DFT results

Crystal; System; Functional; Remark; Result
a Ga vacancy near the interface of pseudomorphic Al0.25Ga0.75N on GaN(0001); 3.6 Å into the GaN from interface 1, the Ga face, (0001), of GaN against Al0.25Ga0.75N, at a site bonded to 4 N; HSE06; "one site in one model; the defect moves or rebonds away from this site; includes a wider rearrangement of the stack; this method missed its lab check; includes rebonding"; "vertical charge transition level above the GaN VBM (charge +4 → +3) 1.23 eV; lattice relaxation energy following the vertical +4 → +3 transition 1.08 eV; vertical charge transition level above the GaN VBM (charge +3 → +4) -0.48 eV; lattice relaxation energy following the vertical +3 → +4 transition 0.63 eV; ΔQ (+4/+3) 6.4 amu^½ Å"
diamond(111), with one H on each top C atom; "surface C atom (bonded to 3 C, and to Si of the adsorbate; 0.1 Å above the adsorbate-free surface's top heavy atom) beside the adsorbed product of the step C-H* + SiMe3(NMe2) → C-SiMe3* + HNMe2, coverage 1.14 per nm²"; r2SCAN ΔSCF on r2SCAN+rVV10 geometries; "its lab check passed, but had no case like this; the product may have lower forms"; "binding energy E_b of the carbon 1s level with respect to the vacuum level of the surface without adsorbates (calibrated to one measured line) 288.11 eV; binding energy offset of the carbon 1s photoemission peak from the substrate's own peak -0.09 eV; C 1s initial-state shift vs. the substrate line 0.15 eV; screening component of the substrate-referenced carbon 1s binding-energy shift -0.24 eV"
H-passivated 4H-SiC(000-1), one H per surface C, after H→Br exchange of 9.2 atoms per nm²; 0.98 nm^2 surface supercell; r2SCAN+rVV10; "a rebuilt layer, which a real surface needn't reach; on the hexagonally stacked one of this polytype's two terraces"; "average Bader charge, before surface modification, on surface Si atoms that receive 1 added Br 2.91 e; mean net atomic charge (Bader) after modification, surface Si with 1 added Br neighbours 2.84 e; mean Si–C back-bond length before modification, for back bonds that stay intact, surface Si bonded to 1 of the added Br 1.873 Å; mean Si–C back-bond length after modification, intact back bonds of surface Si bonded to 1 added Br 1.885 Å"
amorphous In-Ga-Zn oxide (In:Ga:Zn = 5:1:3); "Ga atom (bonded to 4 O; 3.53 Å from the defect) at interstitial H (charge +1; as a hydroxyl; nearest metals Zn at 2.6 Å, In at 2.6 Å, In at 2.7 Å, In at 2.7 Å and In at 2.8 Å)"; r2SCAN; "such values missed their lab check; a learned potential made the glass"; "C_Q(⁷¹Ga) 7.3 MHz; quadrupolar asymmetry 0.27"